First-principles data

GGA-PBEsol gives TiSiC2 in P6_3mc a Debye characteristic temperature from elastic data of 678.9 K.

r2SCAN+rVV10 gives Cu3Au-type MnPt3 a Debye characteristic temperature from elastic data of 322.4 K.

GGA-PBE predicts that Cd2ZnSeTe2 in P3m1 has a Debye characteristic temperature from elastic data of 182.9 K.

GGA-PBE predicts that NaGe2 in P-3m1 has a Debye characteristic temperature from elastic data of 228.6 K.

GGA-PBEsol predicts that BaSeO3 in P2_1/m has a Debye characteristic temperature from elastic data of 286.8 K.

GGA-PBEsol gives Cs2BiSbTe4 in C2/m a Debye characteristic temperature from elastic data of 156.4 K.

GGA-PBEsol gives RuSe2 in Pnnm (in the FeSe2 lattice) a Debye characteristic temperature from elastic data of 437.6 K.

GGA-PBEsol gives In5P3As2 in I-4m2 a Debye characteristic temperature from elastic data of 268.4 K.

GFN1-xTB (tight binding) gives InGa3AlP5 in R3m a Debye characteristic temperature from elastic data of 365.4 K.

GGA-PBE predicts that wurtzite AlN in P63mc has a Debye characteristic temperature from elastic data of 921.5 K. Measurements on AlN (P63mc) find a Debye temperature of 1150 K (298 K).

GGA-PBEsol gives Mg2SnS3 in P-3m1 a Debye characteristic temperature from elastic data of 401.3 K.

GGA-PBEsol predicts that Ta2CS in R-3m has a Debye characteristic temperature from elastic data of 403.1 K.